Simulation summary

* phenakite (Be₂SiO₄), temperature: 300: Boltzmann equation in r2SCAN mean lattice thermal conductivity at 300 K by the Boltzmann equation in r2SCAN 60.57 W/(m K), lattice thermal conductivity in its worst direction at 300 K by the Boltzmann equation in r2SCAN 50.35 W/(m K), ratio of the best direction's lattice thermal conductivity to the worst's at 300 K by the Boltzmann equation in r2SCAN 1.61, mean width of the phonons, as a share of their frequency, at 300 K by the Boltzmann equation in r2SCAN 0.31 %, share of the lattice thermal conductivity that is tunnelling between modes at 300 K by the Boltzmann equation in r2SCAN 1.41 %